Computed values

| Compound | System | Method | Result |
|---|---|---|---|
| NH3/graphene (one molecule, free-standing sheet, one C6 ring missing, 6 rim C replaced by N) | at the penetration transition state | r2SCAN+rVV10 | average in-plane displacement of the opening's nearest atoms away from the guest 0.02 angstrom; maximum atomic displacement in the sheet 0.03 angstrom; distortion energy of the sheet 0.02 eV; net spin moment 0.00 μ_B |
| lone Cl2 molecule on a substrate-free, pristine SiO2 sheet with the hexagonal bilayer structure | in its well within the opening | r2SCAN+rVV10 | average in-plane displacement of the opening's nearest atoms away from the guest 0.03 angstrom; maximum atomic displacement in the sheet 0.08 angstrom; net spin moment 0.00 μ_B |
| one H2 molecule on free-standing monolayer h-BN with a ten-atom hole (two fused rings) whose 8 rim atoms each carry one H | through-sheet diffusion saddle point, relaxed defect differs above and below, one side chosen as upper | r2SCAN+rVV10 | average in-plane displacement of the opening's nearest atoms away from the guest 0.03 angstrom; maximum atomic displacement in the sheet 0.64 angstrom; distortion energy of the sheet 0.03 eV; net spin moment 0.00 μ_B |